2×1-reconstructed Si(001) with rebonded SB steps, otherwise H-terminated, reaction SnH4(g) → SnH3* + H* (dissociative adsorption) at the two atoms of the upper terrace's last dimer (bare Si and bare Si), lateral cell area of 4.73 nm²
functional: r²SCAN+rVV10
Sn–Si distance for the bond formed in the reaction, in the product: 2.57 Å
H–Si distance for the bond formed in the reaction, in the product: 1.50 Å